First-principles data

Compound  System  Theory  Fe-O bond distance to the departing ligand in the reactant complex [Å]  Total Wiberg-Mayer bond order to the leaving ligand  Reciprocal of the compliance constant of the bond that breaks [N/m]  Bader charge of the leaving ligand in the reactant [e]  Electronic dissociation energy with fragments kept at their geometries in the reactant [kJ/mol]
gas-phase reaction Fe(CO)4(thf) → Fe(CO)4 + THF  thf: tetrahydrofuran  PBE0-D3(BJ)  2.063  0.22  115  0.09  143